First-principles data

Crystal & Symmetry & Method & Remark & Mixing enthalpy with respect to C2/m Sc2Ge2O7 and C2/m Sc2Sn2O7 [meV atom⁻¹] \\
\hline
Sc2SnGeO7 & No. 8 & AM05 & doubtful: it includes the strain energy of another functional's geometry & -1.335 \\